{"formula": "Co3SiGe2", "sg": "P-3m1, no. 164", "xc": "PBEsol+DMFT", "largest screened d-shell local moment in the paramagnetic phase [Bohr magnetons]": 0.326, "largest instantaneous d-shell magnetic moment [Bohr magnetons]": 1.358, "quasiparticle mass enhancement": 1.520}